Calculated properties

crystal & space group & case & functional & remark & result \\
\hline
Ag2ZnSiSTe3 & Cm & - & HSE06 hybrid DFT & - & calculated minimum direct energy gap 1.093 eV; harmonic mean of the directional hole effective masses 0.507 mₑ \\
orthorhombic W4Si3Ge5 & Imm2 & - & r²SCAN+SOC & - & density of electronic states g(E) within roughly 0.4 eV on either side of the Fermi level 0.175 states/eV per atom; ΔH_mix relative to WSi2 (I4/mmm) and WGe2 (I4/mmm) 25.73 meV per atom \\
tetragonal AlIn4Sb5 & I-4 & - & GW (G0W0@HSE06) & - & calculated E_g 0.80 eV \\
tetragonal Ca2SrBaP2O & I4mm & -1% uniaxial strain along [001] & r2SCAN meta-GGA & without LO-TO splitting & highest phonon wavenumber at q = 0 (without LO–TO splitting) 379 1/cm \\
SrIr2Si2 & I4/mmm & - & OFR2 & - & calculated E_g 0.00 eV \\
AgAlS2 & P3m1 & -1% biaxial strain in the (10-10) plane & r²SCAN+D3(BJ) & - & ΔE vs. the undeformed cell 2.074 meV per atom; mean biaxial stress (tension positive) -1.850 GPa \\
tetragonal Cu3AuY2 & P4mm & - & HSE03+SOC & - & calculated E_g 0.00 eV \\
rhombohedral COS & R3m & at 3 GPa & rVV10 & - & atomic volume 16.7 Å3/atom \\
monoclinic Sc4SbTe4 & C2/m & -3% uniaxial strain along [001], other dimensions held & GGA-PBEsol & without LO-TO splitting & highest phonon wavenumber at q = 0 (without LO–TO splitting) 244 1/cm \\
hexagonal AuBaO2 & P63/mmc & - & r2SCAN meta-GGA & - & atomic volume 23.3 Å3/atom \\
rhombohedral Zn3Mg2Se4Te & R3m & -1.2% uniaxial strain along [1-100] & HSE06 hybrid DFT & - & lowest q = 0 optical phonon frequency ν_opt (minus sign if imaginary) 28.64 1/cm \\
orthorhombic Pt2SrBaGe6 & Amm2 & - & r2SCAN meta-GGA & - & a 6.431 Å; lattice parameter b 6.470 Å; unit cell dimension c 10.16 Å; density 8.252 g/cm^3; average distance from each atom to its closest neighbor 2.685 Å; smallest first-neighbour distance of germanium 2.507 Å \\
SrMg2As2 & P-3m1 & - & r2SCAN meta-GGA & - & formation energy -1.17 eV/atom \\
orthorhombic RuFeB2 & Imm2 & - & HSE06 hybrid DFT & without LO-TO splitting & highest phonon wavenumber at q = 0 (without LO–TO splitting) 859 1/cm \\
monoclinic InSrGe & C2/m & - & HSE03 & - & density of electronic states g(E) within roughly 0.2 eV on either side of the Fermi level 0.185 states/eV per atom \\
orthorhombic GaInBP3 & Imm2 & - & DFT-LDA & - & atomic volume 18.0 Å3/atom \\